Cs₂AlH₃F₂ (Amm2) by DFT-r2SCAN (remark: doubtful) -> hole effective mass (harmonic mean over directions) 3.706 m0
YPdTl (P31m), Au incorporated on the Tl sublattice, substituted fraction x = 1/9 by DFT-r2SCAN -> unit-cell parameter a 7.770 Å, unit cell dimension c 3.761 Å, mean dopant–neighbour distance over the 4 closest atoms 2.869 Å, atomic volume change ΔΩ/Ω_0 -0.825 %
Sn₃GeTe₄ (Amm2) by DFT-HSE06 (remark: doubtful: it includes the strain energy of another functional's geometry) -> ΔE_f -0.1 eV/atom
BaCaCuO3 (C2/m), (100) surface, 12.4 Å film by DFT-r2SCAN -> γ_surf 0.6 J/m²
ZrTiSi (P4/nmm), neutral N interstitial, 24-atom cell by MGGAC -> mean density of states in a window of roughly ±0.4 eV centred on E_F 0.621 states/eV per atom
Ag3AsS4 (Pmn21), Te substituting for S (site 1 of 3), 1 in 16 by DFT-PBEsol -> calculated E_gap (HOMO-LUMO) 0.165 eV
Fe₆Co₂PdNi₃ (P2/m), Al incorporated on the Co sublattice, substituted fraction x = 1/4 by DFT-r2SCAN -> mean density of states in a window of roughly ±0.4 eV centred on E_F 0.706 states/eV per atom, DOS spin polarization near E_F -58.33 %, cell spin magnetic moment 42.46 μB, highest spin moment of any atom 2.886 μB
HfSTe (P21/m), sheet, 1 layer by r2SCAN+D3(BJ) -> ionisation energy 5.1 eV
Ag5Te2Se (C2/c), (110) surface, 8.7 Å film by r2SCAN+D3(BJ)-ATM -> γ_surf 0.3 J/m²
Pt₅Cu₂Ga (Pbam) by DFT-HSE06 -> mean density of states in a window of roughly ±0.4 eV centred on E_F 0.405 states/eV per atom
Pd₃Au₇ (C2/m) by OFR2 -> mean density of states in a window of roughly ±0.4 eV centred on E_F 0.389 states/eV per atom
BeCu (Pm-3m), (110) surface, 9.4 Å film by DFT-r2SCAN -> γ_surf 2.0 J/m²